crystal & symmetry & case & theory & result \\
\hline
AuNbPtZn & No. 99 & - & r2SCAN & Nb 4d orbital occupancy per atom 4.3; band center ε_4d − EF of occupied Nb states -2.57 eV; Pt 5d orbital occupancy per atom 9.0; band center ε_5d − EF of occupied Pt states -4.02 eV; Au 5d orbital occupancy per atom 9.6; band center ε_5d − EF of occupied Au states -5.31 eV \\
AuBa2HfTe5 & No. 36 & - & r2SCAN+rVV10 & mean Bader effective charge QB of Ba 1.39 e; mean Bader effective charge QB of Au -0.39 e; mean Bader effective charge QB of Hf 1.87 e; mean Bader effective charge QB of Te -0.85 e \\
ordered SnTe0.2Se0.8 & No. 79 & 119Sn Mössbauer effect & r2SCAN+rVV10 & average isomer shift relative to CaSnO3 or SnO2 3.60 mm/s \\
Pd2PtAu & R-3m & - & r2SCAN & average volume per atom 15.6 A^3/atom \\
F7NpRb2 & No. 15 & - & r2SCAN & magnetisation μ0M 0.14 T \\
HfNiO6Pt & No. 102 & - & r2SCAN+U & O 2p orbital occupancy per atom 4.9; VBM-referenced center of mass of the occupied O 2p partial DOS -3.09 eV \\
F7TaYb & No. 11 & - & r2SCAN & effective electron mass at 11° to the ab-plane normal 8.0 m_e; electron m* at 11° relative to the a axis 15 m_e; conduction-band effective mass along b 25 m_e \\
LaPdGa & Pnma & - & r2SCAN & maximum ρλ over the transport axes 30.8 ×10⁻¹⁶ Ω m² \\